Calculated properties

We ran r²SCAN on the Σ9 (114)[1-10] symmetric tilt grain boundary in bcc Mo (pulled along its normal at 0 K with the lateral lattice held, 36-site bicrystal 4.5 Å across at its narrowest with boundaries 14 Å apart, 450 eV cutoff, strain counted from the clean bicrystal's length) and found that its distance between the Mo-Mo neighbours that the load stretches most (at 0% strain) is 3.12 Å and its radius of the largest void, to the nearest nucleus (at 0% strain) is 2.1 Å.